Computed values

r2SCAN gives orthorhombic Ca2Ge4NiRh in Amm2 a germanium 4p occupation number per atom of 3.0 and a band center ε_4p − EF of occupied Ge states of -3.26 eV. r2SCAN gives LaPdScS3 in P21/m a lanthanum 5d occupation number per atom of 1.8, a lanthanum 4f occupation number per atom of 0.2, a band center ε_4f − EF of occupied La states of -2.83 eV, a palladium 4d occupation number per atom of 9.2, a band center ε_4d − EF of occupied Pd states of -2.90 eV and a scandium 3d occupation number per atom of 1.7. r2SCAN predicts that Zr2Ru3Sb2 in R3m has a zirconium 4d occupation number per atom of 3.0, a barycentre of the filled part of the Zr 4d band referenced to the valence band edge Ev of -2.72 eV, a ruthenium 4d occupation number per atom of 7.6, a barycentre of the filled part of the Ru 4d band referenced to the valence band edge Ev of -2.51 eV, an antimony 5s occupation number per atom of 1.4 and a barycentre of the filled part of the Sb 5s band referenced to the valence band edge Ev of -10.69 eV. r2SCAN predicts that rhombohedral Ac6O12W in R-3 has an actinium 6d occupation number per atom of 1.1, a barycentre of the filled part of the Ac 6d band referenced to the valence band edge Ev of -1.80 eV, an actinium 5f occupation number per atom of 0.4, a barycentre of the filled part of the Ac 5f band referenced to the valence band edge Ev of -1.21 eV, a tungsten 5d occupation number per atom of 3.0 and a barycentre of the filled part of the W 5d band referenced to the valence band edge Ev of -3.91 eV. r²SCAN+U+rVV10 gives CsZn2CrI8 in R-3 a cesium 5p occupation number per atom of 6.0, a barycentre of the filled part of the Cs 5p band referenced to the valence band edge Ev of -7.60 eV, a zinc 3d occupation number per atom of 10, a barycentre of the filled part of the Zn 3d band referenced to the valence band edge Ev of -6.49 eV, a chromium 3d occupation number per atom of 4.7 and a barycentre of the filled part of the Cr 3d band referenced to the valence band edge Ev of -2.74 eV. r²SCAN+rVV10 predicts that monoclinic H6I2Ni in C2/m has a nickel 3d occupation number per atom of 8.8, a barycentre of the filled part of the Ni 3d band referenced to the valence band edge Ev of -1.05 eV, a hydrogen 1s occupation number per atom of 1.0, a barycentre of the filled part of the H 1s band referenced to the valence band edge Ev of -5.54 eV, an iodine 5p occupation number per atom of 5.2 and a barycentre of the filled part of the I 5p band referenced to the valence band edge Ev of -2.87 eV. r2SCAN gives Ti2Ir2GaAl in P-6m2 a titanium 3d occupation number per atom of 2.8, a band center ε_3d − EF of occupied Ti states of -2.13 eV, an iridium 5d occupation number per atom of 8.1, a band center ε_5d − EF of occupied Ir states of -3.15 eV, a gallium 4s occupation number per atom of 1.2 and a band center ε_4s − EF of occupied Ga states of -7.75 eV. r2SCAN gives cubic PtRhScTi in F-43m a scandium 3d occupation number per atom of 1.8, a band center ε_3d − EF of occupied Sc states of -3.23 eV, a titanium 3d occupation number per atom of 2.8, a band center ε_3d − EF of occupied Ti states of -2.57 eV, a rhodium 4d occupation number per atom of 8.4 and a band center ε_4d − EF of occupied Rh states of -3.03 eV. r2SCAN gives tetragonal AgAlPd4 in P4/mmm a palladium 4d occupation number per atom of 9.4, a band center ε_4d − EF of occupied Pd states of -2.73 eV, a silver 4d occupation number per atom of 9.8, a band center ε_4d − EF of occupied Ag states of -4.28 eV, an aluminum 3p occupation number per atom of 2.1 and a band center ε_3p − EF of occupied Al states of -4.52 eV. r²SCAN+U gives monoclinic Ba3CeCr2O9 in C2 a barium 5p occupation number per atom of 5.9, a barycentre of the filled part of the Ba 5p band referenced to the valence band edge Ev of -10.87 eV, a cerium 5d occupation number per atom of 1.7, a barycentre of the filled part of the Ce 5d band referenced to the valence band edge Ev of -3.22 eV, a cerium 4f occupation number per atom of 0.9 and a barycentre of the filled part of the Ce 4f band referenced to the valence band edge Ev of -1.92 eV. r²SCAN+U gives LaTi6O12 in Cm a lanthanum 5d occupation number per atom of 1.0, a barycentre of the filled part of the La 5d band referenced to the valence band edge Ev of -5.48 eV, a lanthanum 4f occupation number per atom of 0.2, a barycentre of the filled part of the La 4f band referenced to the valence band edge Ev of -4.45 eV, a titanium 3d occupation number per atom of 2.0 and a barycentre of the filled part of the Ti 3d band referenced to the valence band edge Ev of -4.87 eV. r2SCAN gives hexagonal AsCNbTi in P6_3mc a titanium 3d occupation number per atom of 2.9, a band center ε_3d − EF of occupied Ti states of -2.70 eV, a niobium 4d occupation number per atom of 4.1, a carbon 2p occupation number per atom of 3.3, a band center ε_2p − EF of occupied C states of -3.88 eV and an arsenic 4s occupation number per atom of 1.5. r2SCAN gives hexagonal CSScZr in P6_3mc a scandium 3d occupation number per atom of 1.8, a band center ε_3d − EF of occupied Sc states of -3.07 eV, a zirconium 4d occupation number per atom of 2.8, a carbon 2p occupation number per atom of 3.4, a band center ε_2p − EF of occupied C states of -2.83 eV and a sulfur 3p occupation number per atom of 4.7. r2SCAN predicts that monoclinic Ga4Ru2Y3 in C2/m has a gallium 4p occupation number per atom of 2.2 and a band center ε_4p − EF of occupied Ga states of -2.70 eV. r2SCAN gives orthorhombic cobalt hydrogencyanamide (CoC2N4H2) in Pnnm a hydrogen 1s occupation number per atom of 0.5 and a barycentre of the filled part of the H 1s band referenced to the valence band edge Ev of -9.32 eV. r2SCAN gives rhombohedral strontium zirconate (SrZrO3) in R-3 a zirconium 4d occupation number per atom of 1.8, a barycentre of the filled part of the Zr 4d band referenced to the valence band edge Ev of -2.37 eV, an oxygen 2p occupation number per atom of 5.1 and a barycentre of the filled part of the O 2p band referenced to the valence band edge Ev of -1.39 eV. r2SCAN predicts that CrNi2Pt in I-4m2 has a chromium 3d occupation number per atom of 5.0, a band center ε_3d − EF of occupied Cr states of -2.25 eV, a nickel 3d occupation number per atom of 8.8, a band center ε_3d − EF of occupied Ni states of -1.85 eV, a platinum 5d occupation number per atom of 8.9 and a band center ε_5d − EF of occupied Pt states of -4.18 eV. r2SCAN gives rhombohedral GaNiS2 in R3m a nickel 3d occupation number per atom of 8.8, a band center ε_3d − EF of occupied Ni states of -1.59 eV, a gallium 4s occupation number per atom of 1.0, a band center ε_4s − EF of occupied Ga states of -8.54 eV, a gallium 4p occupation number per atom of 1.7 and a sulfur 3p occupation number per atom of 4.6. r2SCAN gives Ta5W4Zn in P4/mmm a tantalum 5d occupation number per atom of 4.1, a band center ε_5d − EF of occupied Ta states of -2.19 eV, a tungsten 5d occupation number per atom of 5.0, a band center ε_5d − EF of occupied W states of -2.09 eV, a zinc 3d occupation number per atom of 9.9 and a band center ε_3d − EF of occupied Zn states of -7.30 eV. r2SCAN predicts that Ra2AlAmO5 in P21 has an oxygen 2p occupation number per atom of 5.1 and a barycentre of the filled part of the O 2p band referenced to the valence band edge Ev of -3.96 eV. r²SCAN+rVV10 predicts that orthorhombic Ca2Cu in Pnma has a copper 3d occupation number per atom of 9.9 and a band center ε_3d − EF of occupied Cu states of -3.12 eV. r²SCAN+rVV10 gives triclinic (NH4)4(UO2)2(C2O4)3(SCN)2·2H2O in P-1 a uranium 6d occupation number per atom of 1.7, a barycentre of the filled part of the U 6d band referenced to the valence band edge Ev of -4.24 eV, a uranium 5f occupation number per atom of 2.6, a barycentre of the filled part of the U 5f band referenced to the valence band edge Ev of -2.27 eV, a carbon 2p occupation number per atom of 1.9 and a barycentre of the filled part of the C 2p band referenced to the valence band edge Ev of -5.72 eV. r2SCAN gives trigonal AgF6HgRh in P-31c a silver 4d occupation number per atom of 9.9, a barycentre of the filled part of the Ag 4d band referenced to the valence band edge Ev of -1.11 eV, a mercury 5d occupation number per atom of 9.9, a barycentre of the filled part of the Hg 5d band referenced to the valence band edge Ev of -5.56 eV, a rhodium 4d occupation number per atom of 7.0 and a barycentre of the filled part of the Rh 4d band referenced to the valence band edge Ev of -2.04 eV. r2SCAN predicts that K2TlGa3F12 in R-3m has a potassium 3p occupation number per atom of 6.0, a barycentre of the filled part of the K 3p band referenced to the valence band edge Ev of -11.38 eV, a thallium 6s occupation number per atom of 1.8, a barycentre of the filled part of the Tl 6s band referenced to the valence band edge Ev of -1.43 eV, a thallium 6p occupation number per atom of 0.4 and a barycentre of the filled part of the Tl 6p band referenced to the valence band edge Ev of -3.30 eV.